First-principles data

| Compound | Space group | Functional | Remark | Result |
|---|---|---|---|---|
| CoRhF6 | P-1 | r2SCAN+U | - | percentage change in lattice constant a for a volume change of 1% 0.48; Δb/b (%) per 1% ΔV/V 0.50; Δc/c_0 in percent at a ΔV/V_0 of 1% 0.18 |
| Cu2Nb8O21 | C2/m | DFT (r2SCAN) | - | percentage change in lattice constant a for a volume change of 1% 0.34; Δb/b (%) per 1% ΔV/V 0.29; Δc/c_0 in percent at a ΔV/V_0 of 1% 0.36 |
| ScTi2N3 | Immm | DFT (r2SCAN) | - | percentage change in lattice constant a for a volume change of 1% 0.33; Δb/b (%) per 1% ΔV/V 0.34; Δc/c_0 in percent at a ΔV/V_0 of 1% 0.34 |
| 9R-BaRuO3 | R-3m | DFT (r2SCAN) | - | percentage change in lattice constant a for a volume change of 1% 0.36; Δc/c_0 in percent at a ΔV/V_0 of 1% 0.27 |
| B27 iron monoboride | - | DFT (r2SCAN) | In frozen waves, with the same functional and other k-points, the mode nearest to the one at 517 cm⁻¹ lies at 538, so that frequency is doubtful | percentage change in lattice constant a for a volume change of 1% 0.40; Δb/b (%) per 1% ΔV/V 0.25; Δc/c_0 in percent at a ΔV/V_0 of 1% 0.34 |
| Au2O(SeO3)2 | Pba2 | r2SCAN+rVV10 | - | percentage change in lattice constant a for a volume change of 1% 0.36; Δb/b (%) per 1% ΔV/V -0.02; Δc/c_0 in percent at a ΔV/V_0 of 1% 0.66 |
| RbRuF6 | R-3m | DFT (r2SCAN) | - | percentage change in lattice constant a for a volume change of 1% 0.30; Δc/c_0 in percent at a ΔV/V_0 of 1% 0.40 |
| Mo3Al8 | C2/m | DFT (r2SCAN) | - | percentage change in lattice constant a for a volume change of 1% 0.33; Δb/b (%) per 1% ΔV/V 0.31; Δc/c_0 in percent at a ΔV/V_0 of 1% 0.35 |
| Ti2CdC MAX phase | - | DFT (r2SCAN) | - | percentage change in lattice constant a for a volume change of 1% 0.29; Δc/c_0 in percent at a ΔV/V_0 of 1% 0.42 |
| Zr2Ag | I4/mmm | DFT (r2SCAN) | - | percentage change in lattice constant a for a volume change of 1% 0.36; Δc/c_0 in percent at a ΔV/V_0 of 1% 0.29 |
| Li4Ca3Si2N6 | C2/m | DFT (r2SCAN) | - | percentage change in lattice constant a for a volume change of 1% 0.30; Δb/b (%) per 1% ΔV/V 0.36; Δc/c_0 in percent at a ΔV/V_0 of 1% 0.34 |
| Ni3Sn4 | R-3m | DFT (r2SCAN) | - | percentage change in lattice constant a for a volume change of 1% 0.32; Δc/c_0 in percent at a ΔV/V_0 of 1% 0.35 |
| BaCuTeF | P4/nmm | DFT (r2SCAN) | - | percentage change in lattice constant a for a volume change of 1% 0.21; Δc/c_0 in percent at a ΔV/V_0 of 1% 0.57 |
| CrB-type LaGa | - | DFT (r2SCAN) | - | percentage change in lattice constant a for a volume change of 1% 0.33; Δb/b (%) per 1% ΔV/V 0.36; Δc/c_0 in percent at a ΔV/V_0 of 1% 0.31 |
| Y4ZrN5 | I4/m | DFT (r2SCAN) | - | percentage change in lattice constant a for a volume change of 1% 0.33; Δc/c_0 in percent at a ΔV/V_0 of 1% 0.34 |
| Sb10Se3 | R-3m | r2SCAN+rVV10 | - | percentage change in lattice constant a for a volume change of 1% 0.09; Δc/c_0 in percent at a ΔV/V_0 of 1% 0.82 |
| yttrium carbodiimide (Y2(CN2)3) | C2/m | DFT (r2SCAN) | - | percentage change in lattice constant a for a volume change of 1% 0.43; Δb/b (%) per 1% ΔV/V 0.49; Δc/c_0 in percent at a ΔV/V_0 of 1% 0.11 |
| AgMgInSe3 | Cm | r2SCAN+rVV10 | - | percentage change in lattice constant a for a volume change of 1% 0.30; Δb/b (%) per 1% ΔV/V 0.34; Δc/c_0 in percent at a ΔV/V_0 of 1% 0.34 |
| CdCl2-type cadmium(II) bromide | - | r2SCAN+rVV10 | - | percentage change in lattice constant a for a volume change of 1% 0.17; Δc/c_0 in percent at a ΔV/V_0 of 1% 0.67 |
| Cu2GaBS4 | I-4 | DFT (r2SCAN) | - | percentage change in lattice constant a for a volume change of 1% 0.35; Δc/c_0 in percent at a ΔV/V_0 of 1% 0.29 |
| verbeekite (palladium diselenide) | - | DFT (r2SCAN) | - | percentage change in lattice constant a for a volume change of 1% 0.08; Δb/b (%) per 1% ΔV/V 0.75; Δc/c_0 in percent at a ΔV/V_0 of 1% 0.21 |
| Tb5Ge3C | P63/mcm | DFT (r2SCAN) | - | percentage change in lattice constant a for a volume change of 1% 0.28; Δc/c_0 in percent at a ΔV/V_0 of 1% 0.44 |
| BiPO4 | P21/m | DFT (r2SCAN) | - | percentage change in lattice constant a for a volume change of 1% 0.45; Δb/b (%) per 1% ΔV/V 0.16; Δc/c_0 in percent at a ΔV/V_0 of 1% 0.43 |
| FeSi4P4 | P1 | DFT (r2SCAN) | - | percentage change in lattice constant a for a volume change of 1% 0.33; Δb/b (%) per 1% ΔV/V 0.34; Δc/c_0 in percent at a ΔV/V_0 of 1% 0.33 |
| Sc4As3S | Cmmm | DFT (r2SCAN) | - | percentage change in lattice constant a for a volume change of 1% 0.34; Δb/b (%) per 1% ΔV/V 0.33; Δc/c_0 in percent at a ΔV/V_0 of 1% 0.33 |
| RuOCl2 | Immm | r2SCAN+rVV10 | - | percentage change in lattice constant a for a volume change of 1% 0.03; Δb/b (%) per 1% ΔV/V 0.04; Δc/c_0 in percent at a ΔV/V_0 of 1% 0.93 |
| AgTiF6 | P-1 | DFT (r2SCAN) | - | percentage change in lattice constant a for a volume change of 1% 0.37; Δb/b (%) per 1% ΔV/V 0.70; Δc/c_0 in percent at a ΔV/V_0 of 1% -0.03 |
| CdI2-type magnesium iodide | - | r2SCAN+rVV10 | - | percentage change in lattice constant a for a volume change of 1% 0.18; Δc/c_0 in percent at a ΔV/V_0 of 1% 0.63 |
| Rb2Si2O5 | C2/c | DFT (r2SCAN) | - | percentage change in lattice constant a for a volume change of 1% 0.21; Δb/b (%) per 1% ΔV/V 0.44; Δc/c_0 in percent at a ΔV/V_0 of 1% 0.35 |
| SrZnBi2 | I4/mmm | r2SCAN+rVV10 | - | percentage change in lattice constant a for a volume change of 1% 0.19; Δc/c_0 in percent at a ΔV/V_0 of 1% 0.62 |
| MAX-phase niobium gallium carbide | - | DFT (r2SCAN) | - | percentage change in lattice constant a for a volume change of 1% 0.35; Δc/c_0 in percent at a ΔV/V_0 of 1% 0.30 |
| niobium indium carbide MAX phase | - | DFT (r2SCAN) | - | percentage change in lattice constant a for a volume change of 1% 0.35; Δc/c_0 in percent at a ΔV/V_0 of 1% 0.29 |